Calculated properties

C$_2$H$_5$N$_3$O$_3$ (Cc, No. 9), at 1 GPa by HSE06+D3(BJ) -> CBM effective mass 2.04 m_0
C$_4$H$_6$N$_2$Se$_3$ (P2$_1$/c, No. 14), with the lattice vectors of C$_4$H$_6$N$_2$S$_3$ by HSE12 -> CBM effective mass 1.95 m_0
arsenopyrite-type IrN$_2$ by hybrid DFT (HSE06) (remark: doubtful: the differences between the cells may be largely numerical noise or rounding) -> CBM effective mass 1.43 m_0
C$_{24}$H$_{14}$N$_2$O$_2$Se$_2$ (P2$_1$/c, No. 14) by HSEsol (remark: doubtful) -> CBM effective mass 4.36 m_0
Cd$_2$Mg$_5$S$_4$Se$_3$ (R3m, No. 160) by MS1 -> CBM effective mass 0.29 m_0
C12H8AuN5O3 (C2, no. 5), +0.75% biaxial strain parallel to (001) by HSE06+D3(BJ) -> CBM effective mass 3.37 m_0
CdB$_2$GeO$_6$ (R$\bar{3}$, No. 148) by DFT (PBEsol) -> CBM effective mass 0.48 m_0
Mg8SeTe7 (Fmm2) by DFT (r2SCAN) -> CBM effective mass 0.22 m_0
ordered Zr$_{0.5}$Ti$_{0.5}$O$_2$ (P$\bar{4}$2$_1$m, No. 113), uniaxially strained by -1% along [001] by DFT-LDA (remark: doubtful) -> CBM effective mass 1.10 m_0
Sn$_2$MgO$_3$ (Pmn2$_1$, No. 31) by hybrid DFT (HSE06) -> CBM effective mass 0.45 m_0
ordered Hf$_{0.5}$Zr$_{0.5}$O$_2$ (P$\bar{4}$m2, No. 115), +1.2% isotropic strain within the (001) plane by rev-vdW-DF2 -> CBM effective mass 0.85 m_0
SnC$_2$N$_2$Se$_2$ (P$\bar{1}$, No. 2), at 1 GPa by vdW-DF -> CBM effective mass 1.29 m_0
AlAsSe (P2$_1$/m, No. 11) by rev-vdW-DF2 -> CBM effective mass 0.28 m_0
BeGa$_2$Te$_4$ (I$\bar{4}$, No. 82) by DFT (PBEsol) -> CBM effective mass 0.31 m_0
LiSc$_2$BiO$_6$ (R3, No. 146), -1.5% isotropic strain within the (0001) plane by r2SCAN+rVV10+SOC -> CBM effective mass 0.77 m_0
Ba$_4$SbTe$_2$I (I4/mmm, No. 139) by DFT (PBEsol) (remark: doubtful) -> CBM effective mass 0.30 m_0